Calculated properties

Within r²SCAN, PdZnPr2O6 in P21/c, monoclinic is found to have an O 2p orbital occupancy per atom of 5.0 and a normalized first moment of the occupied O 2p projected density of states about the VBM of -2.43 eV.